Calculated properties

- orthorhombic Rb2KH3 (Immm): r2SCAN+rVV10 Rb-projected mean phonon frequency 66 cm^-1, K-projected mean phonon frequency 98 cm^-1, H-projected mean phonon frequency 590 cm^-1
- Ca2PtGaO6 (P21/c): r²SCAN average phonon wavenumber 338 cm^-1, Debye temperature θD from the average phonon frequency 648 K, widest phononic band gap 69 cm^-1, ZPE 62.8 meV atom⁻¹, gravimetric heat capacity at constant volume (298 K) 0.445 J/(g K)
- VO2 (P-1): r2SCAN+U V-projected mean phonon frequency 309 cm^-1, O-projected mean phonon frequency 447 cm^-1
- PbS2 (I4/mcm): r²SCAN Pb-projected mean phonon frequency 52 cm^-1, S-projected mean phonon frequency 204 cm^-1